DFT results

DFT-r2SCAN predicts that LaMg2TaN4 [Pmn21] has a mean La on-site force constant of 188 N/m, a mean Mg on-site force constant of 151 N/m, a mean Ta on-site force constant of 633 N/m and a mean N on-site force constant of 234 N/m.
r2SCAN with spin–orbit coupling gives In2GeTe4 [I-42m] (remark: The undoped crystal's own electrons and holes change the coefficient by 10 μV/K or more up to 10¹⁹ per cm³ at 300 K, up to 10²⁰ at 600 K and up to 10²⁰ at 900 K, and the second set's often at heavier doping and lower temperature too. Those values, of which some even have their sign reversed, hang on the gap, and on giving electrons and holes the same relaxation time. r2SCAN usually makes a gap too narrow. HSE06 gives these bands a gap of 0.29 eV) an intrinsic carrier concentration ni at T = 300 K of 6.1e+18 per cm³, an intrinsic carrier concentration ni at T = 600 K of 3e+19 per cm³ and an intrinsic carrier concentration ni at T = 900 K of 7.1e+19 per cm³.
DFT-r2SCAN gives pyrite-type RhTe2 a shortest Rh–Te bond length of 2.68 angstrom.
r2SCAN with spin–orbit coupling predicts that conduction-band electrons in Te [R-3] (remark: The undoped crystal's own electrons and holes change the coefficient by 10 μV/K or more up to 10¹⁸ per cm³ at 600 K and up to 10²⁰ at 900 K, and the second set's often at heavier doping and lower temperature too. Those values, of which some even have their sign reversed, hang on the gap, and on giving electrons and holes the same relaxation time. r2SCAN usually makes a gap too narrow. HSE06 gives these bands a gap of 0.77 eV) has a thermopower at 900 K for a doping level of 1e+18 cm⁻³ of 19 uV/K, a thermopower at 900 K for a doping level of 1e+19 cm⁻³ of -152 uV/K, a thermopower at 900 K for a doping level of 1e+20 cm⁻³ of -323 uV/K and a thermopower at 900 K for a doping level of 1e+21 cm⁻³ of -159 uV/K.
r2SCAN+U gives Pr2NiO4 [P42/ncm] (at 300 K) a 50% thermal conductivity accumulation frequency of 60 1/cm and a 90% thermal conductivity accumulation frequency of 260 1/cm.
r2SCAN+rVV10 predicts that FrAs4O6Cl [P6/mmm] (remark: without LO-TO splitting) has a highest-frequency Γ mode without LO–TO splitting of 809 1/cm.
DFT-r2SCAN predicts that Hf2Se [P63/mmc] has a ρ(300 K) of 63.0 μΩ·cm.
DFT-r2SCAN gives IrGe [Pnma] a phonon free energy Fph(50 K) of 28 meV atom⁻¹, a phonon free energy Fph(100 K) of 24 meV atom⁻¹, a phonon free energy Fph(200 K) of 3 meV atom⁻¹, a phonon free energy Fph(298 K) of -29 meV atom⁻¹, a phonon free energy Fph(600 K) of -170 meV atom⁻¹ and a phonon free energy Fph(1000 K) of -417 meV atom⁻¹.
DFT-r2SCAN predicts that BaCuV2O7 [Pnma] (calculated at 600 K) has a cubic anharmonicity of the forces at classical thermal amplitudes as a percentage of the harmonic term of 22, a percent of heat-carrying phonon scattering due to four-phonon processes of 22 and a percentage contribution of tunneling to thermal conductivity of 39.
DFT-r2SCAN predicts that Ti2Ru3Sb2 [R3m] (remark: without LO-TO splitting) has a highest-frequency Γ mode without LO–TO splitting of 271 1/cm.
DFT-r2SCAN predicts that Ho3TaO7 [C2221] has a stiffness coefficient c44 of 109 GPa, a stiffness coefficient c55 of 102 GPa and a stiffness coefficient c66 of 80.6 GPa.
r2SCAN+rVV10 predicts that RbMnAs [P4/nmm] has a root-mean-square displacement of Rb along one axis at 298 K of 0.127 angstrom, a root-mean-square displacement of Mn along one axis at 298 K of 0.102 angstrom and a root-mean-square displacement of As along one axis at 298 K of 0.100 angstrom.